Computed values

HSE run on MnFeHfSi2 (I-4m2), neutral Fe vacancy, 25-atom cell finished: DOS near EF (about ±0.4 eV) = 0.287 states/eV per atom, spin polarization around the Fermi energy = -16.02 %, net spin magnetic moment per cell = 25.84 Bohr magnetons, largest on-site spin moment = 3.424 Bohr magnetons